Task: estimate the result of a mean-field microkinetic model on optB88-vdW//rev-vdW-DF2 (worse than guessing on published processes) for thermal ALD of Ru on Ru(10-11) using Ru(chd)(CO)3 and HCOOH (doses: 10 Pa for 2 s then 100 Pa for 10 s, with 5 s purges, chd: 1,3-cyclohexadiene) (remark: this model missed its lab check; the precursor already loosens a ligand as it lands; the model has no sink for the precursor's carbon, so any that stays limits growth; unlimited, CVD-like growth from an endless supply of gas, with solid C favoured).
Answer: net Ru growth per cycle (100 °C) 4.0 atoms/nm², net Ru growth per cycle (200 °C) 2900 atoms/nm², net Ru growth per cycle (300 °C) 110000 atoms/nm² and net Ru growth per cycle (400 °C) 100000 atoms/nm²

Task: estimate the r²SCAN result for a Sn_Si-Cu_i pair in low quartz (silica) (most stable geometry for each charge state) (remark: not checked against measurements).
Answer: relaxation volume (charge +2, Fermi level at the valence band top) 13.2 Å³ and relaxation volume (charge +2, Fermi level at the conduction band bottom) 43.0 Å³

Task: estimate the HSE result for an In vacancy near the pseudomorphic In0.5Ga0.5As/InP(001) interface (interface 1, 5.1 Å into In0.5Ga0.5As, 4×As coordination) (remark: one site in one model; one charge is only metastable; the defect moves or rebonds away from this site; not converged with the cell's size; this method missed its lab check; includes rebonding).
Answer: vertical level above valence band of In0.5Ga0.5As (charge +2 to +1) 0.43 eV, relaxation energy after the vertical transition (charge +2 to +1) 0.67 eV and mass-weighted displacement ΔQ between the charge states (+2/+1) 33.8 amu^½ Å

Task: estimate the HSE06 on r²SCAN geometries result for heavily doped InGaZnO4 (R3m) in which 1.4×10²¹ boron atoms per cm³ replace 11.1% of the zinc atoms (crystal with separate Ga and Zn layers, neutral dopants in a periodic supercell, undoped r2SCAN lattice parameters, Cs site symmetry, without SOC) (remark: not checked against measurements; another form is close in energy, and other methods may prefer it).
Answer: Fermi level above the conduction band edge (undoped host with as many electrons in jellium) 1.374 eV

Task: estimate the PW6B95-D3(BJ)//ωB97X-D3(BJ) result for the gas-phase ligand exchange via proton transfer SnCl4 + (CH3)3CNH2 → Sn((CH3)3CNH)Cl3 + HCl (remark: the same calculation in ωB97M-V missed its lab check on activation energies; the saddle lies below the separated products).
Answer: activation enthalpy at 298 K (from separated reactants, singlet path) 38.5 kJ/mol

Task: estimate the r²SCAN result for an O atom (bonded to 2 In and 2 Zn; 3.87 Å from the defect) at an O vacancy holding one H (charge -1; as H on metal; the missing O was bonded to 1 Ga and 2 Zn; nearest metals Zn at 1.6 Å, Ga at 1.6 Å, Zn at 2.6 Å, Zn at 2.7 Å and Zn at 3.4 Å) in amorphous In-Ga-Zn oxide (In:Ga:Zn = 2:1:1) (remark: not checked against measurements; a learned potential made the glass; it may ionize in a larger cell; metals trap two of the electrons, and in HSE06 such forms are almost never as stable as charge +1; without the cell's charged background, about 0.2 eV higher per unit of positive charge; with the core hole its sign may differ).
Answer: initial-state O 1s binding-energy shift (relative to its element's mean in the defect-free film) 0.03 eV and initial-state O 1s binding-energy shift (relative to the same atom without the defect) 0.01 eV

Task: estimate the r²SCAN result for a Ga atom (bonded to 4 O; 3.72 Å from the defect) at an O vacancy holding two H (charge +2; as one H on metal and a hydroxyl; the missing O was bonded to 3 Ga; nearest metals Ga at 2.0 Å, Ga at 2.1 Å, Ga at 2.3 Å, Ga at 2.8 Å and Ga at 3.1 Å) in amorphous In-Ga oxide (In:Ga = 1:2) (remark: such values missed their lab check; a learned potential made the glass).
Answer: quadrupole coupling C_Q of ⁷¹Ga -26.4 MHz and field-gradient asymmetry η 0.44

Q: What does GGA-PBEsol give for a single Pt adatom at a close-packed step of V(110)?
A: The distance to the nearest V atom (at the step's foot) is 2.42 Å, the Bader charge (at the step's foot) is -1.18 e and the magnitude of its Hirshfeld spin moment (at the step's foot) is 0.00 μB.

Task: estimate the BEEF-vdW on rev-vdW-DF2 geometries result for an ordered monolayer of the thiol C11H25NS (R-SH → RS* + H*, R = 11-aminoundecyl, H* on a surface anion) on uncoated AlN(10-10) substrate (coverage 4.32 molecules nm⁻², 2 per surface cell) (remark: not checked against measurements).
Answer: reaction energy per molecule (from the uncoated surface and the gas, negative if favourable) -3.52 eV

Task: estimate the DD-PBE0 on HSE06 geometries result for Ga on Hf's site next to Y on Hf's site in HfZrO4 in Pc (polar orthorhombic phase, Hf and Zr in alternate (001) planes, charge -1, spin 1/2, about C1 symmetry, nucleus: Ga with 6 O at 1.95 to 2.10 Å, part of the defect, 1.95 Å from the atom with the most spin) (remark: a lower, rearranged state exists; the isotropic part lacks core polarization).
Answer: isotropic ⁶⁹Ga hyperfine coupling a -106 MHz and axial ⁶⁹Ga hyperfine coupling b (A∥ = a + 2b) -1.18 MHz

Q: What does HSE06 on r²SCAN geometries give for an O atom (bonded to 2 Ga and 1 Zn at 1.82 to 2.05 Å) in amorphous gallium-zinc oxide (2:1 Ga:Zn) (quenched sample no. 6, free of defects) (remark: such values missed their lab check; a learned potential made the glass)?
A: The quadrupole coupling C_Q of ¹⁷O is -5.14 MHz.

Task: estimate the HSE06 ΔSCF on r²SCAN+rVV10 geometries result for a surface Hf atom (bonded to 6 O, and to N of the adsorbate; 1.9 Å below the adsorbate-free surface's top heavy atom) beside intact adsorbed Hf(NMe2)4 on hydroxylated monoclinic HfO2(-111), with 2.3 terminal OH, 2.3 bridging OH and 2.3 H2O per nm² (coverage 0.76 per nm²) (remark: its lab check passed, but had no case like this; its calibration, in a metal, may not carry over; at best metastable, as a reacted form is lower; a bond of the surface opens; less sure for a transition metal in a compound).
Answer: core-level Hf 4f7/2 binding energy (from the vacuum level of the adsorbate-free surface, calibrated to one measured line) 20.93 eV